DFT results

formula	symmetry	system	functional	remark	calculated band-gap energy [eV]	lab value
SiSe2	#20	-	DD-r2SCANH	-	3.27	SiSe2 (phase not stated): band gap 2.4 eV
Sc2SnO5	#36	-	hybrid DFT (HSE06)	-	3.43	-
YTeF	C2/m	-	r2SCAN+D3(BJ)-ATM	-	0.77	-
NaLiCoSnO4	#10	-	HISS	-	4.02	-
PdCu6Ge	#187	-	HISS	-	0.00	-
Rb2NaRhF6	#225	-	WC	-	1.98	-
SrLa2SnO6	#148	-4.5% uniaxial strain parallel to [11-20]	MGGAC	-	4.88	-
CsAuSe	Cmcm	-	vdW-DF-C09	-	1.66	-
ramsdellite TiO2	-	biaxial ε∥ = -1.2%, (100) plane	hybrid DFT (HSE06)	-	4.19	unstrained TiO2 (phase not stated): band gap 3.0 eV (bulk)
tetragonal PbTiO3	P4mm	-1% uniaxial strain along [100]	DD-r2SCANH	-	3.41	-
Cl	#14	-	GW (G₀W₀@r2SCAN)	-	5.05	-
PtPdS4	#14	-	rVV10	-	0.20	-
TaTiW2	#10	-	DFT (r2SCAN)	-	0.00	-
FrLuSe2	#194	-	hybrid DFT (HSE06)	-	2.70	-
GaAsO4	#20	-	DFT-LDA	-	3.36	-
B2 NiAl	#221	-	HSEsol	-	0.00	band gap 0 eV (CsCl structure, metallic, no gap)
Ce2O2S	#164	-	LDA+U	-	1.39	-
CsAuS2	#127	-	HSEsol	-	1.99	-
MoCl3	#167	-	hybrid DFT (HSE06)	not the ground state; doubtful: two programs disagree under PBEsol	2.41	-
SrAuSb	#187	-	vdW-DF-cx	-	0.00	-
CaNiF6	#148	+1.5% uniaxial strain parallel to [1-100]	DFT (PBEsol)	-	1.58	-
ordered Sn0.125Ge0.125Si0.75	#111	biaxial ε∥ = +2.4%, (001) plane	hybrid DFT (HSE06)	-	0.72	-
NaAgCl6	#148	-	hybrid DFT (HSE06)	-	1.09	-
Ba2LuPdO6	#225	-	HSEsol	-	0.00	-